initially bare Si(100), with buckled dimers (p(2×2)), after adsorbing 6.8 HF per nm², removal of one surface atom as SiF3(g), 1.18 nm² cell | r2SCAN+rVV10 (remark: not checked against measurements; a rebuilt layer, which a real surface needn't reach; an upper bound) | energy of removal at the most favourable site found, using surface ligands where any are needed 3.22 eV
copper (110) surface, bare before adsorption, with 1.4 × 10¹⁴ S atoms/cm² adsorbed, removal of one surface atom as Cu(g), 0.72 nm² cell | r2SCAN+rVV10 (remark: not checked against measurements; an upper bound) | energy of removal at the most favourable site found, using surface ligands where any are needed 4.52 eV